Within HSEsol, Fe₂O₆Te (space group P4₂/mnm) is found to have a computed E_gap of 2.24 eV.
SiSSe (space group P21/c) (+1% uniaxial strain along [001]) was studied in LDA, where its V/N equals 23.3 Å^3/atom.
Within HSE06+D3(BJ), S₆SeTeW₄ (space group Pm) is found to have a computed E_gap of 1.10 eV.
Within r2SCAN+D3(BJ), Hf4SnS9Se (space group P3m1) (at 4 GPa) is found to have a computed E_gap of 0.68 eV.
Within GFN1-xTB (tight binding), Al₄As₂NP (space group P3m1) is found to have a bulk modulus K of 72 GPa.
Li2RuBr6 (space group R-3) was studied in rev-vdW-DF2, where its maximum spin magnetic moment on a single atom equals 1.318 μB.
Within LAK, δ-AuSn (space group P63/mmc) is found to have an electronic DOS in a window of about ±0.2 eV centered on the Fermi energy of 0.330 states/eV per atom and a Fermi-surface average of v_F of 11.97 10⁵ m/s.
Within rev-vdW-DF2, C₂H₃AgClN (space group P2₁/m) (at 1.5 GPa) is found to have a V/N of 12.3 Å^3/atom.